Calculated properties

Compound, Symmetry, Method, Heat of formation [eV/atom]
strontium lanthanum silicide Sr3LaSi8, P-4m2, r²SCAN, -0.49